DFT results

Compound  Symmetry  Method  Remark  E_form [eV/atom]
Co2Ta3Nb3S12  P321  LAK  doubtful: it includes the strain energy of another functional's geometry  -1.07
Hf1 S2 Se2 Ti1  P2/m  LDA  doubtful: it includes the strain energy of another functional's geometry  -1.38
C1 N2 Zr3  Immm  r2SCAN  doubtful: it includes the strain energy of another functional's geometry  -1.73
Ba3 O1 Pb2 S1 Sr3  I-42m  SevenNet-0 (machine-learned potential)  -  -1.23